We ran vdW-DF3-opt1 on a neutral zinc vacancy (site 1 of 2) in Cd$_2$Hg$_3$Zn$_2$Te$_7$ (space group Cm) (42-atom cell, chemical potentials of the pure elements) (remark: doubtful: it includes the strain energy of another functional's geometry) and found that its ΔE$_f$ is 2.09 eV.

When a neutral hafnium vacancy in Hf$_2$Zr$_2$C$_3$O (space group R$\bar{3}$m) (32-atom cell, chemical potentials of the pure elements) is calculated with PBEsol, the ΔE$_f$ is 7.67 eV.

We ran LDA on a neutral Cd vacancy (site 1 of 2) in Cd3ZnS2Se2 (space group Cmm2) (32-atom cell, from the pure elements) and found that its ΔE$_f$ is 3.37 eV.

When a neutral barium-on-calcium antisite defect in BaCaSb (space group P4/nmm) (24-atom cell, chemical potentials of the pure elements) is calculated with PET-OMat-S (machine-learned potential), the ΔE$_f$ is 0.44 eV.